1. SiN:H (Si-rich, amorphous, H content 13 at.%, model Si52N56H16), reaction Si-Si + H2 → Si-H + H-Si of one molecule with one Si-Si bond, at one 2.26 Å bond picked for a low transition state, with the attacked Si bonded to 3 N and 1 Si, and the leaving Si to 3 N and 1 Si at angles of 96°, 109° and 122° to the bond: r2SCAN+rVV10 (remark: this method missed its lab check on reaction energies; the glass is a bond-switching model) reaction free energy (25 °C, 1 bar of each gas) 0.35 eV, reaction free energy (400 °C, 1 bar of each gas) 0.86 eV, reaction free energy (900 °C, 1 bar of each gas) 1.54 eV
2. a-SiCN:H with 21 at.% H (modeled as Si46N32C26H28), reaction Si-H + HCl → Si-Cl + H2 of one molecule with one Si-H bond, at one 1.49 Å bond picked as typical, with the attacked Si bonded to 1 H, 1 N and 2 C, and the leaving H to 1 Si: r2SCAN+rVV10 (remark: this method missed its lab check on reaction energies; the glass is a bond-switching model; other bonds change too; this glass's gap and easiest reactions may be those of defects) reaction Gibbs energy including by-product desorption to the gas phase at 25 °C and 1 bar of each gas -1.00 eV, reaction Gibbs energy including by-product desorption to the gas phase at 400 °C and 1 bar of each gas -0.91 eV, reaction Gibbs energy including by-product desorption to the gas phase at 900 °C and 1 bar of each gas -0.82 eV
3. amorphous HfSiO4 network, reaction Si-O + CH3OH → Si-OCH3 + H-O of one molecule with one Si-O bond, at one 1.6 Å bond picked for a low transition state, with the attacked Si bonded to 4 O, and the leaving O to 1 Si and 1 Hf at an angle of 151° to the bond: r2SCAN+rVV10 (remark: this method missed its lab check on reaction energies; a learned potential made the glass; other bonds change too; the search is unsure in glasses with a metal; the attacked bond doesn't fully break) reaction free energy (25 °C, 1 bar of each gas) 0.23 eV, reaction free energy (400 °C, 1 bar of each gas) 0.97 eV, reaction free energy (900 °C, 1 bar of each gas) 1.91 eV
4. amorphous organosilicate dielectric (SiCOH) containing one -CH3 group per silicon atom (simulated as Si22C22O33H66), reaction Si-CH3 + CH3OH → Si-OCH3 + CH4 of one molecule with one Si-CH3 bond, at one 1.84 Å bond picked as typical, with the attacked Si bonded to 3 O and 1 C, and the leaving C to 3 H and 1 Si at angles of 110°, 111° and 113° to the bond: r2SCAN+rVV10 (remark: this method missed its lab check on reaction energies; the glass is a bond-switching model) reaction Gibbs energy including by-product desorption to the gas phase at 25 °C and 1 bar of each gas -1.17 eV, reaction Gibbs energy including by-product desorption to the gas phase at 400 °C and 1 bar of each gas -1.04 eV, reaction Gibbs energy including by-product desorption to the gas phase at 900 °C and 1 bar of each gas -0.86 eV
5. amorphous La2O3, reaction La-O + CH3OH → La-OCH3 + H-O of one molecule with one La-O bond, at one 2.48 Å bond picked as typical, with the attacked La bonded to 7 O, and the leaving O to 4 La at angles of 93°, 98° and 103° to the bond: r2SCAN+rVV10 (remark: this method missed its lab check on reaction energies; a learned potential made the glass; other bonds change too; the search is unsure in glasses with a metal; the molecule falls apart with no barrier; the attacked bond doesn't fully break) reaction free energy (25 °C, 1 bar of each gas) 0.87 eV, reaction free energy (400 °C, 1 bar of each gas) 1.65 eV, reaction free energy (900 °C, 1 bar of each gas) 2.64 eV
6. amorphous GeSe, reaction Ge-Se + HCl → Ge-Cl + H-Se of one molecule with one Ge-Se bond, at one 2.43 Å bond picked as typical, with the attacked Ge bonded to 2 Se and 1 Ge, and the leaving Se to 2 Ge at an angle of 104° to the bond: r2SCAN+rVV10 (remark: this method missed its lab check on reaction energies; a learned potential made the glass; the attacked bond doesn't fully break) reaction free energy (25 °C, 1 bar of each gas) 1.05 eV, reaction free energy (400 °C, 1 bar of each gas) 1.59 eV, reaction free energy (900 °C, 1 bar of each gas) 2.27 eV
7. a-Si:H with 10 at.% H (H12Si108 model), reaction Si-H + H2S → Si-SH + H2 of one molecule with one Si-H bond, at one 1.49 Å bond picked as typical, with the attacked Si bonded to 2 H and 2 Si, and the leaving H to 1 Si: r2SCAN+rVV10 (remark: this method missed its lab check on reaction energies; a learned potential made the glass; some cells of the glass have a lower form) reaction Gibbs energy including by-product desorption to the gas phase at 25 °C and 1 bar of each gas -0.45 eV, reaction Gibbs energy including by-product desorption to the gas phase at 400 °C and 1 bar of each gas -0.35 eV, reaction Gibbs energy including by-product desorption to the gas phase at 900 °C and 1 bar of each gas -0.25 eV
8. a-SiC:H with 42 at.% H (modeled as Si40C44H60), reaction Si-Si + HBr → Si-Br + H-Si of one molecule with one Si-Si bond, at one 2.39 Å bond picked as typical, with the attacked Si bonded to 1 H, 2 C and 1 Si, and the leaving Si to 2 C and 2 Si at angles of 95°, 115° and 130° to the bond: r2SCAN+rVV10 (remark: this method missed its lab check on reaction energies; the glass is a bond-switching model) reaction free energy (25 °C, 1 bar of each gas) 1.73 eV, reaction free energy (400 °C, 1 bar of each gas) 2.35 eV, reaction free energy (900 °C, 1 bar of each gas) 3.14 eV